We ran r2SCAN meta-GGA on Si substituting for Co at the coincidence interface of B20 CoSi(001) with N-terminated TiN(111) (substituting on the most open Co site, one antisite atom per 1.15 nm², matched at 6:15 surface cells, rotated by 0°, TiN strained by 1.5% and -2.4%) (remark: not checked against measurements; an idealized interface, with no sites tried inside the TiN; r2SCAN probably overstates its magnetism; may not be fully relaxed; the host has moments that may be an artifact; the interface was relaxed in a higher electronic state) and found that its segregation energy from a substitutional site in bulk CoSi (negative if bound) is -2.48 eV.